Computed values

Q: What does r2SCAN meta-GGA give for TlFeTc2O8 (P-1)?
A: The Curie point Tc is 314 K, the MFA critical temperature Tc is 628 K, the Weiss temperature is 628 K and the magnon bandwidth is 168 meV.